We ran RPBE on a single Rh adatom at a densely packed step edge of Al(100) (remark: the same calculation in r2SCAN+rVV10 missed its lab check on barriers; the adatom is metastable, as it's lower once it enters or rearranges the surface) and found that its barrier to adatom hopping along the ascending step edge, on the lower terrace side is 0.640 eV.